Calculated properties

crystal; space group; case; theory; remark; result
the aqueous equilibrium [Al(C3H2O4)(H2O)4]⁺ + C3H2O4²⁻ ⇌ [Al(C3H2O4)2(H2O)2]⁻ + 2 H2O; -; ligand, in any protonation state: malonate; ωB97M-V/SMD//B3LYP-D4 with 12 explicit outer waters plus a DLPNO-CCSD(T) correction found without them; "the same calculation in ωB97M-V/SMD missed its lab check; the method's mean absolute error on like measurements is 2.3 log units"; log K for binding at 25 °C 8.5
amorphous SiO2 with one OH group per six Si atoms (Si36O75H6 model); -; one CO2 molecule, at one cell's bottleneck, in a ring of 9 Si and 9 O atoms, centred 1.22 Å from the nearest atom of the undisturbed glass, closest contact C to O 2.44 Å; transition-state theory on r²SCAN+rVV10; "not checked against measurements; the glass is a bond-switching model; may hold only below about 10^4 Pa; a lower path may be missing; uncertain by an order of magnitude or more; a real film may be far more permeable"; common logarithm of that cell's permeation coefficient in mol/(m s Pa) for a dilute gas at 25 °C -36.2
bare Mo(110) surface; -; "tricarbonyl(trimethylenemethane)ruthenium adsorbed on a full inhibitor layer of acetic acid (bound by AcOH → C2H3O* + O* + ½ H2; 3.9 per nm²), 1.54 nm² cell"; rev-vdW-DF2//r²SCAN+rVV10; "not checked against measurements; the inhibitors move aside, over an unknown barrier"; energy of molecular adsorption, with negative values meaning bound -0.39 eV
bare α-Al2O3 (0001) substrate; -; "surface Al atom (bonded to 3 O, and to C of the adsorbate; 0.5 Å above the adsorbate-free surface's top heavy atom; one of 2 alike) beside reacted GaMe3 (split into CH3Ga (on O) and 2 × CH3 (on Al)), coverage 0.73 per nm²"; r²SCAN on r²SCAN+rVV10 geometries; other products may be lower; "Bader atomic charge q(Al) in the electronic ground state 2.43 e; final-state Bader charge of Al, including the core-hole charge 2.79 e"
gaseous SbH3; -; name: antimony trihydride; ωB97M-V//ωB97X-D3(BJ); -; "Sb 5p contribution to the orbital from which the electron is removed in vertical ionisation 67 %; Sb 5s contribution to the orbital from which the electron is removed in vertical ionisation 17 %; H 1s contribution to the orbital from which the electron is removed in vertical ionisation 15 %; rms radius of the hole orbital for vertical ionization 1.6 Å"
clean CoSi2(111) with the surface stacking sequence Si/Co/Si; -; N atom (bonded to 2 C and Hf) of intact adsorbed Hf(NMe2)4, coverage 0.91 per nm²; RPBE ΔSCF on r²SCAN+rVV10 geometries; "not checked against measurements; the hole is probably overscreened in this small cell"; N 1s core-level shift relative to N bonded to 2 C and Hf in gas-phase Hf(NMe2)4 (adsorbate-free surface's work function added) 0.35 eV
added fluorine atom in amorphous Ti35Si22N43; -; in one cell, at the highest saddle of the easiest endless path, with nearby atoms Ti 1.99, Ti 2.00, Si 2.40 Å away, without zero-point energy; PBEsol on rescaled r²SCAN geometries; "not checked against measurements; for H in metallic glasses such barriers are mostly above the measured ones; a learned potential made the glass"; "E_a,perm (per atom, vs. F2 gas) -1.70 eV; diffusion energy barrier 2.63 eV"
one added water molecule (whole or as two hydroxyls) in amorphous In2O3; -; mean over sites beside voids, Fermi level at the conduction band minimum, against water vapour; HSE06 hybrid DFT; "a learned potential made the glass; not checked against measurements, and a related check on crystals missed; without dispersion"; "formation energy (charge 0, as two hydroxyls) -1.14 eV; formation energy (charge 0, as a whole molecule) -0.46 eV"
gas-phase reaction Nb(OEt)5 → Nb(OH)(OEt)4 + C2H4; -; -; CCSD(T)//PBE0-D3(BJ); not checked against measurements; enthalpy of activation at 298 K (one step) 259.1 kJ/mol
amorphous In-Ga-Zn oxide (In:Ga:Zn = 10:1:1); -; O atom (neighbours In at 2.17 Å (which has 6 O), In at 2.23 Å (5 O), In at 2.23 Å (5 O), In at 2.27 Å (6 O)), defect-free, quenched sample 4, 1 eV broadening, energy scale calibrated to ZnO's measured peak; r²SCAN with half a core hole; "not checked against measurements; a learned potential made the glass"; "O K-edge XANES peak height (absolute cross section, peak 1 of 2) 0.91 Mb; oxygen K-edge photoabsorption cross section at peak 2 of 2 0.91 Mb"
wurtzite AlN co-doped with Mg (25% of cation sites) and Ta (12.5% of cation sites); -; (0001) film at +2% biaxial strain, one quasi-random Al30Mg12Ta6N48 cell; DFT (PBEsol); not checked against measurements; "a-axis lattice constant 3.291 Å; c lattice parameter 4.930 Å"
gas-phase reaction Zr(OtBu)4 + H2S → Zr(OtBu)3(SH) + tBuOH; -; -; PBE0-D3(BJ); not checked against measurements; "ΔrH(298 K) 31.9 kJ/mol; reaction entropy at a temperature of 298 K and a pressure of 1 bar 10 J/(mol K)"
aqueous conversion of [Cu(C6H6NO6)(H2O)]²⁻ (roughly tetrahedral, singlet, ligand bound by 1 amine N and 2 carboxyl O) to [Cu(C6H6NO6)]²⁻ (tetrahedral, singlet, ligand bound by 1 amine N and 3 carboxyl O); -; "balanced by liquid water; ligand, in any protonation state: nitrilotriacetate"; PBE0-D3(BJ)/SMD//B3LYP-D4 with no outer waters; not checked against measurements; ΔG⦵ at 25 °C 2.1 kJ/mol
elementary step AlH3* + CoCl2* → AlH3Cl* + CoCl* on Al/Co-terminated CoAl(110); -; -; optB88-vdW//rev-vdW-DF2; "the same calculation in rev-vdW-DF2 missed its lab check; the program warned about an electronic state; only an estimate, as no saddle converged; the top lies below the separated reactants or products"; reaction barrier referenced to the separately adsorbed reactants -0.17 eV
bare W(110) surface; -; "Mo(C6H6)2 adsorbed on a full inhibitor layer of bis(dimethylamino)dimethylsilane (bound by SiMe2(NMe2)2 → SiC4H12N* + C2H6N*; 1.3 per nm²), 1.48 nm² cell, gas at 10 Pa"; transition-state theory on r²SCAN+rVV10; "not checked against measurements; a structure isn't fully relaxed; with estimated vibrations"; log10 θ_eq of the intact molecule at 250 °C, neglecting reactions -7.3
reaction RuF4* → RuF3* + F* on Al-terminated RuAl(100) precovered with 11.2 F per nm²; -; 1.07 nm² cell; r²SCAN+rVV10//rev-vdW-DF2; "the same calculation in rev-vdW-DF2 missed its lab check on clean surfaces' barriers; the surface itself rearranges; the layer rearranges into a higher form than its reference, and a lower one may exist; may include the slab's own magnetism; the top lies below the separated reactants or products"; "transition-state energy relative to the adsorbed reactant 0.77 eV; reverse barrier height, E_b,rev, from products at infinite separation on the surface -0.13 eV"
Al substituting for Si in a stack of amorphous SiO2 sandwiched between TaN(001) electrodes, with 4.0 nm⁻² of excess O; -; 2.4 Å from the electrode's outer plane at interface 1, at a site bonded to 4 O, 8.0×10¹³ per cm²; HSE06 hybrid DFT; "one site in one model; the defect moves or rebonds away from this site; includes another atom's leaving its site; only its sign was checked against measurements"; ΔSBH for electrons (positive = increase in effective work function) 0.39 eV
zinc-blende GaP; F-43m; gallium–phosphorus divacancy (Vac_Ga–Vac_P), charge +1, spin 1/2, about Cs symmetry, nucleus: P with 3 Ga at 2.35 Å, with the most spin; PBEsol on HSE06 geometries; -; atomic spin population (Voronoi partitioning) 0.430 electrons
4H-SiC(000-1) that is otherwise covered with H; -; "reaction C2H4(g) → C2H4* (addition to dangling bonds; one C atom bonds to each site) at two neighbouring top atoms (bare C and bare C), 0.98 nm² cell"; HSE06-D3(BJ)//r²SCAN+rVV10; "not checked against measurements; a structure isn't fully relaxed; its electronic state is in doubt"; binding energy before reaction (negative if bound) -0.28 eV
ZnS; P63mc; IDB* inversion domain boundary on (11-20), after sliding sideways from the ideal structure, repeated every 30 Å; HSE06 on r²SCAN geometries; "not checked against measurements; a shift away from the gap comes only from the repetition"; "calculated narrowing of the energy gap E_g -0.019 eV; ΔE_v relative to the perfect crystal 0.000 eV; ΔE_c relative to the perfect crystal (positive = higher in energy) 0.018 eV"
MgO; Fm-3m; B on Mg's site, charge 0, spin 1/2, about C3v symmetry, nucleus: O with 5 Mg at 1.96 to 2.06 Å, 2.76 Å from the atom with the most spin, mean of 3 alike; HSE06 hybrid DFT; -; "isotropic hyperfine interaction with the oxygen-17 nucleus -41.8 MHz; anisotropic ¹⁷O hyperfine coupling constant b (A∥ = a + 2b) -4.64 MHz; ¹⁷O quadrupole coupling constant 1.58 MHz; asymmetry parameter of the electric-field-gradient (EFG) tensor 0.10; atomic spin population (Voronoi partitioning) 0.041 electrons; s-projected spin magnetization within the atom's PAW sphere 0.005 electrons"
Ag_i in amorphous Ta50N32O18; -; relaxed from the largest voids, mean over sites; r2SCAN meta-GGA; "this method missed its lab check; a learned potential made the glass; other atoms move most in some hops; the glass settled further at some sites; single hops understate the barrier to diffusion"; "lowest hopping barrier (single jump) 1.04 eV; E_sol at the saddle point of the easiest hop, referenced to bulk Ag 2.97 eV"
otherwise bare Al0.5Ga0.5As(110); -; reaction H* + H* → H2(g) (recombinative desorption) at two bonded surface atoms (Ga-H and As-H), 1.36 nm² cell; transition-state theory on rev-vdW-DF2//r²SCAN+rVV10; "r2SCAN+rVV10 missed its lab check on barriers; a higher saddle may lie on the way; one random arrangement of the alloy"; "lg(k/s⁻¹) at 400 °C 4.1; lg(k/s⁻¹) at 550 °C 5.7; lg(k/s⁻¹) at 700 °C 6.9"
pristine Cu(111); -; "surface Cu atom (bonded to 9 Cu, and to Ta of the adsorbate; level with the adsorbate-free surface's top heavy atom) beside intact adsorbed TaF5, coverage 1.14 per nm²"; RPBE ΔSCF on r²SCAN+rVV10 geometries; its lab check passed, but had no case like this; "E_B(Cu 2p3/2) (E_F = 0, calibrated to one experimental line) 932.78 eV; copper 2p3/2 core-electron binding energy shift (ΔCEBE) from the same level in the substrate -0.03 eV"
*Al(CH3)Cl → *Al(CH3) + *Cl over Rh(111); -; -; RPBE//rev-vdW-DF2; the saddle is mainly another motion than the bond's breaking; transition-state energy relative to the adsorbed reactant 0.19 eV
dication [Ru(C2H7O7P2)(H2O)5]²⁺ in water; -; "octahedral, doublet, ligand bound by 1 phosphoryl O, protonated at alcohol O and phosphoryl O ×3; ligand, in any protonation state: 1-hydroxyethane-1,1-diphosphonate"; B3LYP-D4/C-PCM with no outer waters; -; "bond length from Ru to the ligand's phosphoryl O 1.996 Å; length of the shortest Ru–OH₂ bond 2.033 Å; maximum Ru–O(water) bond length 2.088 Å"
gas-phase insertion pathway from Al(CH3)2Cl + SiF2 to Al(SiClF2)(CH3)2; -; -; r²SCAN-D4 on a saddle from the learned potential OrbMol-v2; "not checked against measurements; DFT didn't confirm this saddle"; electronic energy of the transition state for step 2 of 2 on the singlet pathway relative to the separated reactants -81.6 kJ/mol
Ni at the coincidence interface of Cu(111) with N-terminated TiN(111); -; one solute atom per 0.66 nm², matched at 4:3 surface cells, rotated by 30°, TiN strained by -2.4% and -2.4%; DFT (PBEsol); "the same calculation in r2SCAN missed its lab check; an idealized interface, with no sites tried inside the TiN"; Rice-Wang change in work of separation per solute atom, solute on the TiN fracture surface (negative if embrittling) -0.12 eV
amorphous In-Ga-Zn oxide (In:Ga:Zn = 3:2:1); -; "In atom (with a share of the trapped electrons; neighbours O at 2.10, 2.25, 2.27 and 2.29 Å; nearest metal Ga at 2.88 Å; 1.88 Å from the defect) at an O vacancy (charge 0; the missing O was bonded to 2 In and 2 Ga; nearest metals In at 1.9 Å, Ga at 2.2 Å, In at 2.3 Å, Ga at 2.4 Å and In at 2.9 Å)"; HSE06 ΔSCF on r²SCAN geometries; "not checked against measurements; a learned potential made the glass"; In 3d core-level binding energy shift relative to the In average in the defect-free film -0.81 eV
RhAl; Pm-3m; iron on an aluminum site at an antiphase domain boundary lying on (110), with a shift of 1/2[1-11], after sliding sideways from the ideal structure; RPBE on r²SCAN geometries; not checked against measurements; segregation energy at the site closest to the fault plane (negative = bound) 0.086 eV
3-layer stack of GaSe in AbbA CaaC AccA stacking; -; sites lettered from the bottom, anions in capitals; DFT-LDA; not checked against measurements; "vacuum-aligned VBM (upper-side vacuum) -5.427 eV; conduction band minimum relative to the top vacuum level -4.086 eV"
free-standing α-Ga2O3(0001) thin film (corundum, R-3c, 6 cation layers); -; indexed on a 5.0 × 5.0 × 13.4 Å cell, with 1 H2O taken up on each face per 22 Å² cell; r²SCAN on r²SCAN+rVV10 geometries; the same calculation in r2SCAN+rVV10 missed its lab check; "E_surf (mean of both faces, relative to the crystal and free H2O at 0 K) 0.36 J m⁻²; total-energy change on adsorption per H2O added to the pristine slab (negative if stabilizing) -1.212 eV"